First-principles data

Al4Rh3Ir [Im-3m, No. 229] was studied in PBEsol, where its heat of formation equals -1.05 eV/atom. Within LDA, AlRuTi2 [P4/mmm, No. 123] is found to have a heat of formation of -0.50 eV/atom. Within SCAN, Ga2ScYN4 [P4mm, No. 99] (remark: doubtful: it includes the strain energy of another functional's geometry) is found to have a heat of formation of -1.03 eV/atom. AlSc2N3 [I4/mmm, No. 139] was studied in LAK (remark: doubtful: it includes the strain energy of another functional's geometry), where its heat of formation equals -1.71 eV/atom. Within AM05, SnBiAu2 [P-6m2, No. 187] is found to have a heat of formation of -0.10 eV/atom. Within PET-OMAD-S (machine-learned potential), AlBNAs [R3m, No. 160] is found to have a heat of formation of -0.61 eV/atom. RuTiCN [P3m1, No. 156] was studied in r²SCAN, where its heat of formation equals -0.34 eV/atom. Zr2NbCN2 [P3m1, No. 156] was studied in PBE, where its heat of formation equals -1.34 eV/atom. Within LDA, NbRu2Al [Fm-3m] is found to have a heat of formation of -0.62 eV/atom. ordered Ta0.5Nb0.5C [P4/mmm, No. 123] was studied in r²SCAN, where its heat of formation equals -0.72 eV/atom. ordered Cs0.25Li0.75F [Pm-3m, No. 221] was studied in PBEsol, where its heat of formation equals -2.31 eV/atom. Within MACE-MPA-0 (machine-learned potential), ordered Mg0.5Zn0.5O [R3m, No. 160] is found to have a heat of formation of -2.16 eV/atom. Within SevenNet-l3i5 (machine-learned potential), NaAsCO [R3m, No. 160] is found to have a heat of formation of -0.35 eV/atom. beta-silver monoiodide [P63mc, No. 186] was studied in PET-OMAD-S (machine-learned potential), where its heat of formation equals -0.30 eV/atom. Measurements on AgI (P63mc) find a formation enthalpy of -62 kJ/mol, or -0.321 eV/atom (hexagonal, 298 K). CaNi2P2 [I4/mmm] was studied in LDA, where its heat of formation equals -0.99 eV/atom. B2 MgLi was studied in PBEsol, where its heat of formation equals -0.06 eV/atom.